Ti2Rh2MgZn (space group C2/m) | PBEsol | density of states within about 0.2 eV of the Fermi level: 0.723 states/eV per atom
corundum-type In2O3 (space group R-3c), +0.75% shear strain between [0001] and [1-100] | GLLB-SC (remark: doubtful: the differences between the cells may be largely numerical noise or rounding) | electron effective mass: 0.23 electron masses; vs observed: unstrained In2O3 (cubic, Ia-3): electron mass 0.3 m_e
UPTe (space group I4/mmm) | PET-OMat-S (machine-learned potential) | formation energy: -0.8 eV per atom
Sn4GeTe5 (space group I4), +1% isotropic strain within the (001) plane | r2SCAN | lattice constant a: 10.06 Å | lattice constant c: 6.375 Å | density: 6.102 g/cm³ | mean distance to the nearest neighbour: 2.963 Å | shortest distance from Te to its first shell of neighbours: 2.764 Å | longest distance from Te to its first shell of neighbours: 3.610 Å
Na4Cr2O5 (space group Fddd) | r2SCAN | largest spin moment on one atom: 2.790 μB
In3Te2 (space group R-3m) | PBEsol | formation energy: -0.2 eV per atom
Hg2ZnSSe2 (space group Cmc2_1) | Stillinger-Weber (force field) | bulk modulus: 64 GPa
Ta3VC2P2 (space group P-3m1) | PBEsol (remark: without LO-TO splitting) | highest zone-center phonon: 665 cm⁻¹
TiVNb2S8 (space group P-3m1) | PBEsol+SOC | density of states within about 0.4 eV of the Fermi level: 0.536 states/eV per atom | largest spin moment on one atom: 0.965 μB | largest orbital moment on one atom, in size: 0.009 μB
CrGe2 (space group P6_222), same cell size and shape as CrSi2 | PBEsol+DMFT | largest lasting moment of a d shell in the paramagnet: 0.000 μB | largest instantaneous moment of a d shell: 1.835 μB
monoclinic zirconia (space group P2_1/c), [010]–[100] shear strain: +3% | G0W0+BSE | binding energy of the lowest direct exciton: 0.479 eV | energy of the lowest bright exciton: 4.879 eV | refractive index at 589 nm with excitons: 2.291; vs observed: unstrained ZrO2 (monoclinic, P21/c): refractive index 2.15
Rb2PbHfSe4 (space group P1) | AM05 (remark: doubtful: it includes the strain energy of another functional's geometry) | energy relative to the P2/m order: -7.813 meV/atom